Computed values

FeScPH (space group #129)
functional: r2SCAN meta-GGA
occupation n_3d per Sc atom: 1.9
centroid of the occupied Sc 3d PDOS (EF = 0): -3.44 eV
occupation n_3d per Fe atom: 6.8
centroid of the occupied Fe 3d PDOS (EF = 0): -3.16 eV
occupation n_3p per P atom: 4.0
centroid of the occupied P 3p PDOS (EF = 0): -4.36 eV

TiNa3F8 (space group #63)
functional: r2SCAN meta-GGA
occupation n_3d per Ti atom: 1.7
barycentre of the filled part of the Ti 3d band referenced to the valence band edge Ev: -2.87 eV
occupation n_2p per F atom: 5.6
barycentre of the filled part of the F 2p band referenced to the valence band edge Ev: -1.49 eV

Na4TlY3O8 (space group R-3m)
functional: r2SCAN meta-GGA
occupation n_2p per O atom: 5.0
barycentre of the filled part of the O 2p band referenced to the valence band edge Ev: -1.29 eV

C13H14N2O2S (space group P21)
functional: r2SCAN+rVV10
occupation n_2p per C atom: 2.9
barycentre of the filled part of the C 2p band referenced to the valence band edge Ev: -4.73 eV
occupation n_1s per H atom: 0.7
barycentre of the filled part of the H 1s band referenced to the valence band edge Ev: -5.76 eV
occupation n_2p per O atom: 4.8
barycentre of the filled part of the O 2p band referenced to the valence band edge Ev: -3.42 eV